First-principles data

[r2SCAN] monoclinic Ca2INaO6 (P2_1/c), partner: Ag(111): r2SCAN work of adhesion to Ag(111) = 0.30 J/m2, wetting ratio W_ad/2γ with Ag(111) (r²SCAN) = 0.17, specific interfacial energy in contact with silver (111) using the r2SCAN functional = 1.49 J/m2
[r2SCAN] PbY2SnTa2O12 (P2/c), partner: Ag(111): r2SCAN work of adhesion to Ag(111) = 1.32 J/m2, wetting ratio W_ad/2γ with Ag(111) (r²SCAN) = 0.73, specific interfacial energy in contact with silver (111) using the r2SCAN functional = 0.41 J/m2